Calculated properties

MnIr (Cmmm) / GGA-PBEsol (remark: not the ground state; without LO-TO splitting) / ω_max(Γ) 339 cm⁻¹